Q: What does r²SCAN give for LiS2Tb in R-3m, rhombohedral?
A: The formation enthalpy is -2.13 eV/atom.